Simulation summary

r2SCAN run on tantalum diboride [P6/mmm, no. 191], fluorine interstitial defect (F_i), energetically favored site, fluorine surrounded by 1 B, supplied by HF decomposition giving off H2 (remark: not checked against measurements; the real crystal is probably full of vacancies, unlike this ideal one) finished: heat of solution without zero-point correction = 6.09 eV, ZPE-corrected solution energy = 6.06 eV
harmonic transition-state theory on optB88-vdW//rev-vdW-DF2 run on the reaction Ni(iPr-amd)2* → Ni(CH3CH(CH2)NC(CH3)NCH(CH3)CH3)(iPr-amd)* + H* on Al/Ni-terminated NiAl(110) precovered with 1.8 CH3CH(CH2)CH3 per nm², 1.64 nm² cell, iPr-amd: N,N'-diisopropylacetamidinate (remark: the same calculation in rev-vdW-DF2 missed its lab check on clean surfaces' barriers; any barrier to entering the layer is left out; may be too fast, as any rise to the separated fragments isn't counted) finished: log10(s_r) at 300 °C, with s_r the reactive sticking coefficient without blocking by the layer = -0.2
r²SCAN on r²SCAN+rVV10 geometries run on (101) surface of α-cristobalite SiO2 with a single-silanol density of 4.9 nm⁻², surface O atom (bonded to Si, and to Ga of the adsorbate; 0.3 Å below the adsorbate-free surface's top heavy atom) beside the adsorbed product of the step O-GaEt2* → O-Ga(CH2CH2)* + C2H6 (earlier: GaEt3 binds at O-H and loses Et as C2H6), surface coverage 0.61 nm⁻² (remark: the product may have lower forms) finished: initial-state Bader charge of O (no core hole) = -1.47 e, Bader atomic charge q(O) in the core-hole final state, hole charge counted = -0.84 e
TASK run on Al on Si's site with added H near the interface of nitrided SiO2 on the polar faces of 4H-SiC, 5.8 Å from interface 1 into the 4H-SiC, Si-face (0001) 4H-SiC in contact with nitrided SiO2 (remark: one site in one model; shallow levels aren't counted) finished: thermodynamically stable charge state with E_F at the 4H-SiC valence band maximum = 0.00 e, most stable charge state when E_F lies at the CBM of 4H-SiC = -2 e
rev-vdW-DF2 run on the reaction AlH2(N(CH3)2)* → AlH(N(CH3)2)* + H* on Al-terminated D023-ZrAl3(110) finished: breaking Al-H bond distance at the TS = 3.27 Å, magnitude of the imaginary frequency at the transition state in the rigid-slab approximation = 281 cm^-1, Bader charge on the adsorbate in the transition state (net) = -1.21 e, zero-point energy correction to the forward activation energy = -0.06 eV
r2SCAN run on bixbyite In2O3 [Ia-3], Si on In's site next to Ti on In's site, charge +2, C1 symmetry, local vibrational mode: the 4th highest of 5 found about its light atoms, mostly of atoms other than the defect's Si (remark: its lab check passed, but had no case like this) finished: harmonic vibrational frequency shift on substituting ³⁰Si for the defect's ²⁸Si = -2.2 cm^-1
rev-vdW-DF2 run on CH3CHO on the mixed aluminum/ruthenium-terminated RuAl (110) surface finished: internal C-O bond length of the adsorbate = 1.38 Å
HSE06 on r²SCAN geometries run on amorphous 3:2:1 indium-gallium-zinc oxide, O atom (bonded to 1 In, 1 Ga and 1 Zn at 1.82 to 2.16 Å), defect-free, melt-quenched sample 4 (remark: such values missed their lab check; a learned potential made the glass) finished: nuclear quadrupole coupling constant C_Q of ¹⁷O = 4.95 MHz
r²SCAN molecular dynamics run on Si(100)-(2×1):H with one H per dimer Si atom, one impact of a neutral 50 eV Ar atom, normal incidence, aimed at a point 0.1 Å from the middle of the widest gap between the top atoms, trajectory passing 1.91 Å from a Si atom 1.2 Å below the top and 0.15 Å from a Si atom 2.5 Å below the top, slab at 0 K, depth measured down from the host's highest atom, negative above it (remark: one trajectory, not a mean) finished: instantaneous separation r between the projectile and its nearest neighbour at 26.9 fs = 1.45 Å, instantaneous separation r between the projectile and its nearest neighbour at 29.2 fs = 1.38 Å, instantaneous separation r between the projectile and its nearest neighbour at 120.6 fs = 3.38 Å, instantaneous separation r between the projectile and its nearest neighbour at 246 fs = 2.38 Å, instantaneous separation r between the projectile and its nearest neighbour at 413.2 fs = 2.63 Å, instantaneous separation r between the projectile and its nearest neighbour at 538.6 fs = 2.91 Å
HSE06 run on corundum (aluminum oxide), arsenic on the oxygen site (As_O), total magnetization (μB): 0 for q = +3, 1 for q = +2, metastable minimum for q = +3 (remark: it has rearranged away from the named sites; one charge is never the lowest (negative U); such values missed their lab check) finished: free-to-bound emission linewidth at 0 K (electron capture in charge state +3) = 0.76 eV, emission FWHM at 0 K for hole capture in charge state +2 = 0.63 eV
transition-state theory with Eckart tunneling on ωB97M-V//ωB97X-D3(BJ) run on gas-phase reaction Hf(CH3)2Cp2 + Si(NH2)4 → Hf(CH3)2(NH2)Cp + Si(NH2)3(cyclo[CHCHCHCHCH]), second reactant: a molecular model of an amino group; surface modeled: silicon nitride (remark: not checked against measurements; another of the model's groups binds in the highest saddle, which may lie too low; a lower saddle may exist) finished: log10 k at 100 °C (high-pressure limit, k in cm³ molecule⁻¹ s⁻¹) = -35.8, log10 k at 200 °C (high-pressure limit, k in cm³ molecule⁻¹ s⁻¹) = -31.7, log10 k at 300 °C (high-pressure limit, k in cm³ molecule⁻¹ s⁻¹) = -29.0, log10 k at 400 °C (high-pressure limit, k in cm³ molecule⁻¹ s⁻¹) = -27.1
rev-vdW-DF2 run on surface reaction cyclo[C(CO)CHCHCHCH](ads) → cyclo[CCHCHCHCH](ads) + CO(ads) on Ir(100) finished: breaking C–C bond length in the transition state = 1.97 Å, magnitude of the imaginary frequency at the transition state in the rigid-slab approximation = 386 cm^-1, Bader charge on the adsorbate in the transition state (net) = -0.27 e, zero-point energy correction to the forward activation energy = -0.06 eV
HSE06 run on oxygen vacancy in amorphous mixed In–Mg oxide, metal ratio In:Mg = 5:1, 11 sites averaged, 3 In and 1 Mg around the O site, E_F at the conduction band minimum, chemical potential referenced to ½O2 (remark: a learned potential made the glass; not checked against measurements; some of its traps are shallow in r2SCAN, and may ionise in a larger cell) finished: E_f (q = 0) = 3.43 eV
LAK on r²SCAN geometries run on amorphous 1:3:2 indium-gallium-zinc oxide, O atom (bonded to 3 Ga; 3.76 Å from the defect) at interstitial H (charge +1; as a hydroxyl; nearest metals Ga at 2.4 Å, Zn at 2.6 Å, Ga at 2.7 Å, Ga at 2.9 Å and Zn at 3.0 Å) (remark: such values missed their lab check; a learned potential made the glass) finished: nuclear quadrupole coupling constant C_Q of ¹⁷O = 4.31 MHz
harmonic transition-state theory on r²SCAN+rVV10//rev-vdW-DF2 run on reaction Rh(acac)(cod)* → Rh(acac)* + cod* on Rh(211) precovered with 7.3 CO per nm², 1.78 nm² cell, acac: acetylacetonate, cod: 1,5-cyclooctadiene (remark: the same calculation in rev-vdW-DF2 missed its lab check on clean surfaces' barriers; DFT didn't follow the whole path; the slab's lower magnetic state isn't used; may be too fast, as any rise to the separated fragments isn't counted) finished: 200 °C forward rate constant, log10(k/s⁻¹) = -15.2, 300 °C forward rate constant, log10(k/s⁻¹) = -10.3, 400 °C forward rate constant, log10(k/s⁻¹) = -6.8, log10(s_r) at 300 °C, with s_r the reactive sticking coefficient without blocking by the layer = -7.0
optB88-vdW//rev-vdW-DF2 run on the reaction Ru(Me-amd)2(CO)2(g) + 17/2 O2(g) → Ru(s) + 6 CO2(g) + 4 HCN(g) + 7 H2O(g), Me-amd: N,N'-dimethylacetamidinate (remark: this method missed its lab check, putting depositions too far uphill) finished: reaction energy (electronic) = -29.60 eV, thermodynamic driving force as ΔG of reaction at 200 °C, each gas at 1 bar = -34.87 eV, thermodynamic driving force as ΔG of reaction at 300 °C, each gas at 1 bar = -35.91 eV, thermodynamic driving force as ΔG of reaction at 400 °C, each gas at 1 bar = -36.95 eV